Computed values

Within r2SCAN, Pt2ZnIn2 in P-3m1 is found to have a resistivity–mean free path product along the worst axis of 15.6 ×10⁻¹⁶ Ω m².
Fe1 Pa2 Th1 in Cmcm was studied in r2SCAN, where its resistivity–mean free path product along the worst axis equals 16.6 ×10⁻¹⁶ Ω m².
Au4 Ge4 Sr3 in Immm was studied in r2SCAN, where its resistivity–mean free path product along the worst axis equals 29.1 ×10⁻¹⁶ Ω m².
Within r2SCAN, Ag15 Ca2 In2 in R$\bar{3}$m is found to have a resistivity–mean free path product along the worst axis of 16.3 ×10⁻¹⁶ Ω m².
Within r2SCAN, Cd1 Ge2 Ho2 in P4/mbm is found to have a resistivity–mean free path product along the worst axis of 40.2 ×10⁻¹⁶ Ω m².
Rh4 Si2 Y1 in Pnma was studied in r2SCAN, where its resistivity–mean free path product along the worst axis equals 49.2 ×10⁻¹⁶ Ω m².
Within r2SCAN, Au3 Sn1 Y2 in Pmm2 is found to have a resistivity–mean free path product along the worst axis of 36.4 ×10⁻¹⁶ Ω m².
Within r2SCAN, Al1 Ge2 Pd8 in C2/m is found to have a resistivity–mean free path product along the worst axis of 15.4 ×10⁻¹⁶ Ω m².
SnSiP in Cmcm was studied in r2SCAN+rVV10, where its resistivity–mean free path product along the worst axis equals 224 ×10⁻¹⁶ Ω m².
Ag2 La3 Zn7 in R$\bar{3}$m was studied in r2SCAN, where its resistivity–mean free path product along the worst axis equals 18.0 ×10⁻¹⁶ Ω m².
Al1 Pt2 Y2 in C2/c was studied in r2SCAN, where its resistivity–mean free path product along the worst axis equals 24.4 ×10⁻¹⁶ Ω m².
Ag1 Ba2 Mg4 Sn3 in P$\bar{4}$m2 was studied in r2SCAN, where its resistivity–mean free path product along the worst axis equals 78.8 ×10⁻¹⁶ Ω m².